Computed values

LAK gives Sr2Pt2SiGe5 in Amm2 (remark: doubtful: it includes the strain energy of another functional's geometry) a formation energy from the elements of -0.56 eV atom⁻¹.

PET-MAD-S 1.6 (machine-learned potential) gives orthorhombic Ba3 Ge2 In2 in Immm, No. 71 a formation energy from the elements of -0.68 eV atom⁻¹.

SevenNet-l3i5 (machine-learned potential) predicts that monoclinic In2 O9 Y4 in Cm, No. 8 has a formation energy from the elements of -2.80 eV atom⁻¹.

PET-OMat-S (machine-learned potential) predicts that CoRu2PtNi3 in Imm2 has a formation energy from the elements of 0.09 eV atom⁻¹.

r²SCAN gives orthorhombic B4 Ru1 U1 in Cmmm, No. 65 a formation energy from the elements of -0.54 eV atom⁻¹.

r2SCAN+D3(BJ)-ATM gives orthorhombic Ge1 O4 Sr2 in Fddd, No. 70 a formation energy from the elements of -2.77 eV atom⁻¹.

r2SCAN+SOC gives rhombohedral As1 Ba2 Ge1 Pt6 in R-3m, No. 166 (remark: doubtful: it includes the strain energy of another functional's geometry) a formation energy from the elements of -0.69 eV atom⁻¹.

r2SCAN-L gives monoclinic Be1 P2 in C2/c, No. 15 (remark: doubtful: it includes the strain energy of another functional's geometry) a formation energy from the elements of -0.38 eV atom⁻¹.

r²SCAN predicts that monoclinic Al1 Ga2 S3 in Cm, No. 8 (remark: doubtful: it includes the strain energy of another functional's geometry) has a formation energy from the elements of -0.85 eV atom⁻¹.

PET-OMat-S (machine-learned potential) predicts that monoclinic Cd1 Mg1 S1 Se2 Zn1 in C2, No. 5 has a formation energy from the elements of -0.88 eV atom⁻¹.

PET-OMAD-S (machine-learned potential) predicts that trigonal Al1 Ge1 Te3 in P-31m, No. 162 (remark: doubtful: it includes the strain energy of another functional's geometry) has a formation energy from the elements of -0.22 eV atom⁻¹.

MACE-MPA-0 (machine-learned potential) predicts that tetragonal Al2 Cu1 Ni2 Pt1 in P4mm, No. 99 has a formation energy from the elements of -0.44 eV atom⁻¹.

r2SCAN+SOC gives tetragonal Al5 Pt4 Rh1 in P4/m, No. 83 (remark: doubtful: it includes the strain energy of another functional's geometry) a formation energy from the elements of -0.98 eV atom⁻¹.

SevenNet-0 (machine-learned potential) predicts that orthorhombic Mg1 Rh1 Y1 in Pnma, No. 62 has a formation energy from the elements of -0.67 eV atom⁻¹.

HSE06 predicts that tetragonal Cd1 Cu2 S4 Si1 in I-42m, No. 121 has a formation energy from the elements of -0.66 eV atom⁻¹.

MS-PBEl gives orthorhombic Co1 Ni1 Si2 Zr2 in Pmc2_1, No. 26 (remark: doubtful: it includes the strain energy of another functional's geometry) a formation energy from the elements of -0.85 eV atom⁻¹.

r²SCAN predicts that rhombohedral Co9 Nb2 Ta1 in R-3m, No. 166 has a formation energy from the elements of -0.03 eV atom⁻¹.

HSE06 predicts that orthorhombic Ni2 Pd1 V4 in Cmmm, No. 65 has a formation energy from the elements of -0.07 eV atom⁻¹.

LDA gives tetragonal Ga1 Ru2 W1 in P4/mmm, No. 123 (remark: doubtful: it includes the strain energy of another functional's geometry) a formation energy from the elements of -0.18 eV atom⁻¹.

PBEsol gives WTiO4 in P21212 a formation energy from the elements of -2.47 eV atom⁻¹.

PET-OMAD-S (machine-learned potential) gives rhombohedral C4 Nb1 Ta2 W1 in R3m, No. 160 a formation energy from the elements of -0.46 eV atom⁻¹.

HSE06 gives monoclinic Au1 Cs1 Se3 in C2/c, No. 15 a formation energy from the elements of -0.55 eV atom⁻¹.

MS2 gives Mg2AgGaSe4 in I-42m (remark: doubtful: it includes the strain energy of another functional's geometry) a formation energy from the elements of -0.88 eV atom⁻¹.

RPA@r2SCAN gives cubic Cu3 Mg1 O4 in Pm-3m, No. 221 a formation energy from the elements of -1.17 eV atom⁻¹.